Computed values

| Formula | Symmetry | Method | Relative change in magnetic moment per unit volumetric strain, (dM/M)/(dV/V) | Bulk modulus [GPa] |
|---|---|---|---|---|
| calcium tin germanide Ca8Sn2Ge | C2/m | r2SCAN | 0.41 | 26.1 |